We ran rVV10 on a sheet of BiSb5SeTe8 in Cm (1 layer) and found that its calculated minimum direct band gap is 0.853 eV.
We ran HSE06 hybrid DFT on the (100) surface of Cu2NiAsS4 in I-42m (10.4 Å film) (remark: doubtful: it includes the strain energy of another functional's geometry) and found that its E_surf is 0.25 J/m^2.